Simulation summary

Q: What does PBEsol+DMFT give for Ti2LiSn in Cmmm?
A: The largest long-lived d-shell local moment in the paramagnetic state is 0.432 μB, the largest instantaneous d-electron local moment is 1.733 μB and the quasiparticle mass renormalization is 1.410.